Computed values

At the r2SCAN level, GaAl2BN4 (space group P2/m) shows an electron band mass of 0.42 m_e.
At the r2SCAN level, Ge3Si (space group C2/m) (+1.5% uniaxial strain along [100], other dimensions held) (remark: doubtful) shows an electron band mass of 0.13 m_e.
According to LDA, a 2D sheet of Se1 Sn2 Te1 (remark: doubtful) has an electron band mass of 0.09 m_e.
According to HSE06, tetragonal SrZrO3 (space group I4/mcm) (at 3 GPa) has an electron band mass of 0.64 m_e.